Simulation summary

BiInSb₂Se₆ [Cm, monoclinic] by rVV10 => theoretical band gap 0.34 eV
(001) MoSi₂O₆ surface [C2/c, monoclinic], slab thickness = 9.7 Å by SCAN+rVV10 => theoretical band gap 0.59 eV
ordered YPt₅Al₀.₅Ga₁.₅ [Amm2, orthorhombic] by PBEsol => theoretical band gap 0.00 eV
(112̄0) Pb₂CdSe₂Te surface [P3̄m1, trigonal], slab thickness = 8.6 Å by HSE06 => theoretical band gap 1.81 eV
BiSb₃SeTe₅ [Cm, monoclinic], sheet, layer count 1 by HSE06@PBE => theoretical band gap 1.11 eV
(010) Cs₂BaI₄ surface [C2/m, monoclinic], slab thickness = 10.2 Å by HISS => theoretical band gap 4.72 eV
(001) Ba₃CaMg surface [Cmcm, orthorhombic], slab thickness = 9.3 Å by HSE06 => theoretical band gap 0.00 eV
Ta₃Te₂Se₄ [Cm, monoclinic] by BEEF-vdW => theoretical band gap 0.00 eV
BaFeTeO₆ [P312, trigonal] by r2SCAN (remark: doubtful: the run may have ended in a false, metastable or unconverged electronic or spin state) => theoretical band gap 0.00 eV
(100) Nb₂Ir₂In surface [P4/mbm, tetragonal], slab thickness = 7.7 Å by PBEsol => theoretical band gap 0.00 eV
InSbS₂Se [P2₁/m, monoclinic] by HSEsol => theoretical band gap 1.93 eV
NiIn2 [Fddd] by HSE12 => theoretical band gap 0.00 eV
Al₂Te₅ [C2/m, monoclinic], sheet, layer count 1 by HSE06+D3 => theoretical band gap 1.92 eV
(112̄0) Ti₃NbC₂N₂ surface [R3m, rhombohedral], slab thickness = 4.6 Å by HSE06 => theoretical band gap 0.00 eV
Hf₂GaSi₂ [C2/m, monoclinic] by BEEF-vdW => theoretical band gap 0.00 eV
(112̄0) SrMg₂Rh surface [R3m, rhombohedral], slab thickness = 4.6 Å by HISS => theoretical band gap 0.00 eV
MgRuRhSi [F4̄3m, cubic] by BEEF-vdW => theoretical band gap 0.00 eV
(112̄0) Ti₂NAs surface [R3m, rhombohedral], slab thickness = 4.7 Å by LDA => theoretical band gap 0.00 eV
(100) FeTi₂Si₂ surface [P4/mbm, tetragonal], slab thickness = 12.0 Å by PBEsol => theoretical band gap 0.00 eV
(110) Mo₅Ag surface [C2/m, monoclinic], slab thickness = 7.7 Å by HSE06 => theoretical band gap 0.00 eV
MgCdSSe [Pmn21], (100) surface, 4.2 Å film by HSEsol => theoretical band gap 3.64 eV
Tl2PdClBr3 [Amm2], (010) surface, 15.2 Å film by HSE06 => theoretical band gap 2.24 eV
CoAgCu5 [R3m] by PBEsol => theoretical band gap 0.00 eV
(100) ScPdCu surface [Cmcm, orthorhombic], slab thickness = 4.2 Å by PBEsol => theoretical band gap 0.00 eV